Simulation summary

thermal ALD of Ru on Ru(0001) with an Ru(hfac)2(CO)2 half-cycle followed by a NH3 half-cycle, doses: 10 Pa for 2 s then 100 Pa for 10 s, with 5 s purges, hfac: hexafluoroacetylacetonate / a mean-field microkinetic model on optB88-vdW//rev-vdW-DF2 (worse than guessing on published processes) (remark: this model missed its lab check; the model has no sink for the precursor's carbon, so any that stays limits growth; self-limited growth) / net growth per cycle of ruthenium at a deposition temperature of 400 °C: 0.44 atoms/nm²
amorphous SiO2 with 4.1 OH/nm², band of the antisymmetric N-C stretch of CH3 bonded to N (mixed with the rock of CH3 bonded to N; one mode per cell) at the reacting site before the step O-H* + (O)2Hf(C5H5)(NMe2)* → (O)3Hf(C5H5)* + HNMe2 (earlier: HfCp(NMe2)3 binds at O-H and loses NMe2 as HNMe2, then the grafted group loses NMe2 as HNMe2 to another O-H), 1.5 nm² per periodic cell / r2SCAN+rVV10 (remark: one small patch, and a learned potential made the glass) / mean bond length ⟨r⟩ of the stretching bonds: 1.453 Å / interatomic force constant along the bond axis, from the Cartesian Hessian: 19.9 eV/Å² / contribution of the assigned motion to the band: 77 %
Al substituting for Cu at the metastable form of the coincidence interface of Al-terminated θ-CuAl2(001) with Ta-terminated WC-type TaN(0001), antisite areal density 1/1.08 nm⁻², 3:15 coincidence-site supercell, twisted by 15°, with 0.1% and -3.7% strain on TaN / DFT (r2SCAN) (remark: this method missed its lab check; an idealized interface, with no sites tried inside the TaN; the clean interface may be only metastable; the fracture surfaces are metastable; a lower, rearranged form on a fracture surface isn't counted; may depend strongly on the coverage; the host has moments that may be an artifact; the conductor would break within itself first) / change in work of separation per antisite atom from the Rice–Wang model, antisite on the TaN fracture surface, negative for embrittlement: -0.21 eV
β-Si3N4(0001) with NH2 and NH coverages of 6.0 and 6.0 nm⁻², one impact of a neutral 50 eV Ar atom, incident along the normal, on a line that passes 1.55 Å from H 0.1 Å above the top and 0.40 Å from H 0.8 Å below the top, slab at 0 K, at the moment of the greatest force on the projectile / r2SCAN molecular dynamics (remark: one trajectory, not a mean) / force experienced by the projectile: 29.7 eV/Å / distance between the projectile and the nearest N atom: 1.55 Å / instantaneous penetration depth of the projectile from the topmost host atom (negative above it): 0.21 Å / projectile kinetic energy: 28.31 eV
Pca2₁ Hf0.75Zr0.25O2 with 3.12% Ge on the cation sites, zero stress, one Hf23Zr8GeO64 special quasirandom structure (SQS) / DFT-PBEsol (remark: not checked against measurements) / arithmetic mean of the Voigt and Reuss bulk moduli: 207 GPa / Hill-averaged shear modulus: 105 GPa
native O atom near the interface of amorphous SiO2 on beta-Ga2O3(-201), 1.0 Å into the β-Ga2O3 from interface 1, total charge +1, reaction: O-H → H on another O, sought towards the channel's middle / DFT (r2SCAN) (remark: one path at one site in one model; only H's modes are counted, with one too many at the saddle; not checked against measurements) / zero-point energy of the transition state minus that of the reactant state, with hydrogen: -0.007 eV / zero-point correction to the forward migration or reaction barrier for ²H: -0.005 eV / ZPE(transition state) − ZPE(final state) for hydrogen: -0.012 eV / ΔZPE of the reverse barrier with deuterium: -0.008 eV / ZPE correction to the reaction energy (H): 0.004 eV / zero-point energy contribution to ΔE of reaction, with deuterium: 0.003 eV
sinoite (disilicon dinitride oxide), substitutional Bi on the Si site (Bi_{Si}), net magnetization 1 μB (q = 0), 0 μB (q = -1) / DD-r2SCAN (remark: such values missed their lab check) / Franck–Condon energy E_FC in final charge state 0, from the ground-state geometry of initial charge state -1: 1.14 eV / HR factor, q = 0, starting at the q = -1 geometry: 54 / effective phonon frequency ħΩ for charge state 0 in the 0/-1 configuration coordinate diagram: 17 meV / Franck–Condon energy E_FC in final charge state -1, from the ground-state geometry of initial charge state 0: 1.21 eV / HR factor, q = -1, starting at the q = 0 geometry: 43 / effective phonon frequency ħΩ for charge state -1 in the 0/-1 configuration coordinate diagram: 23 meV
H2O adsorbed on Al/Rh-terminated RhAl(110) precovered with 6.9 Al(CH3) per nm², 1.01 nm² cell / optB88-vdW//rev-vdW-DF2 (remark: the same calculation in rev-vdW-DF2 missed its lab check on clean surfaces) / adsorption energy E_ads (negative = bound): -0.19 eV
crystalline InP (F-43m) containing 6.25 Tl_In impurities per hundred In sites (1.2×10²¹ cm⁻³), neutral dopant repeated periodically, cell clamped at the dopant-free r2SCAN+rVV10 lattice, SO coupling ignored / DFT (r2SCAN) (remark: not checked against measurements) / rms electron–defect scattering matrix element of the dopant multiplied by supercell volume Ω, for q = 1.07 Å⁻¹ at 0.81 eV from the conduction band edge: 61 eV Å³
the aqueous cleavage of the Al-Sb bond of AlCl2(H2O)-SbH2 (a cluster model of AlSb) by HBr, 3 further explicit waters, etchant at 1 mol/L, its parts already together, direct path with no adduct / ωB97M-V/C-PCM//B3LYP-D4 (remark: this method missed its lab check; the change with temperature is unreliable; the metal has fewer neighbors than in many solids, so may react far more easily than its film; the metal may hold too few waters; ωB97M-V's barriers on metals are below measured ones) / log10 k (Eyring, per bond, k in s⁻¹, 80 °C, 1 M preassociated etchant): 3.5
a-In-Ga-O (cation ratio In:Ga = 2:1), O atom (of a hydroxyl; neighbours Ga at 1.90 Å (which has 5 O), In at 2.19 Å (5 O); H at 0.981 Å; 0.98 Å from the defect) at interstitial H (charge -1; as a hydroxyl; nearest metals Ga at 2.3 Å, Ga at 2.4 Å, In at 2.6 Å, In at 2.8 Å and Ga at 3.0 Å) / r2SCAN ΔSCF (remark: a learned potential made the glass; it may ionize in a larger cell; metals trap two of the electrons, and in HSE06 such forms are almost never as stable as charge +1; includes a lasting rearrangement of the glass; without the cell's charged background, about 0.2 eV higher per unit of positive charge) / core-electron binding energy shift ΔCEBE of O 1s from the O mean in the defect-free film: 0.30 eV
C-type yttrium oxide, substitutional N on the O site paired with substitutional N on the O site (N_{O}–N_{O}), charge +3, spin 1/2, about C1 symmetry, nucleus: Y with 5 O at 2.15 to 2.31 Å and 1 N at 2.62 Å, 3.35 Å from the atom with the most spin / hybrid DFT (HSE06) (remark: the isotropic part lacks core polarization) / ⁸⁹Y Fermi contact coupling a_iso: -8.99 MHz / ⁸⁹Y dipolar hyperfine coupling constant T (A∥ = A_iso + 2T): -1.75 MHz